DFT results

Li₆Cl₄IBr in Cmmm by PBEsol -> bulk modulus B 31 GPa
Sn₃SiGe₂C₆ in Cm by PBE -> bulk modulus B 146 GPa
MgCuAg in Imma by EAM (force field) -> bulk modulus B 82 GPa
CuPdSn₈ in C222 by PET-OMat-S (machine-learned potential) -> bulk modulus B 46 GPa
BaPbTiSnO₆ in Imm2 by PBE -> bulk modulus B 56 GPa
Hf₂Nb₄B₄C in C2 by PET-OMat-S (machine-learned potential) -> bulk modulus B 196 GPa
Ru₆Ga₅Al in Pmmm by PBE -> bulk modulus B 204 GPa
B1 yttrium phosphide by PBE -> bulk modulus B 86 GPa
SnGeSSe3 in Pm by PET-MAD-S 1.6+D3(BJ) (machine-learned potential) -> bulk modulus B 38 GPa
In₅PAs₄ in R3m by MACE-MPA-0 (machine-learned potential) -> bulk modulus B 56 GPa
silicon-I by MACE-MPA-0 (machine-learned potential) -> bulk modulus B 86 GPa; vs measured: bulk modulus 98 GPa (diamond)
SnSiO₄ in Cmmm by PBEsol -> bulk modulus B 241 GPa
AlGa3Te2Se2 in Cm by PET-OMat-S+D3(BJ) (machine-learned potential) -> bulk modulus B 30 GPa
sulfur in Pm-3m by PBEsol -> bulk modulus B 95 GPa; vs measured: S (Fddd): bulk modulus 7.8 GPa (298 K)
Y₂TaNbO₈ in P-1 by SevenNet-0+D3(BJ) (machine-learned potential) -> bulk modulus B 172 GPa
MgZnAl₈Hf₂N₁₂ in Cm by PET-OMAD-S (machine-learned potential) -> bulk modulus B 176 GPa
Na₂TaNbO₆ in R3 by SevenNet-0 (machine-learned potential) -> bulk modulus B 111 GPa
Fe₂Cu₄PtNi in Amm2 by EAM (force field) -> bulk modulus B 139 GPa
Li4Zn4SbP3 in P-43m by PBEsol -> bulk modulus B 62 GPa
Co2Ir7Ag2Cu in Pm by SevenNet-l3i5 (machine-learned potential) -> bulk modulus B 187 GPa
MnNiAlSi in F-43m by PBE -> bulk modulus B 190 GPa
HfVO₄ in P-42₁m by MACE-MPA-0 (machine-learned potential) -> bulk modulus B 205 GPa
Ti₂CuAl₃ in Cm by EAM (force field) -> bulk modulus B 76 GPa
scheelite calcium tungstate by r²SCAN -> bulk modulus B 85 GPa; vs measured: bulk modulus 77.28 GPa (tetragonal, 295 K, adiabatic, Hill average of single-crystal elastic constants)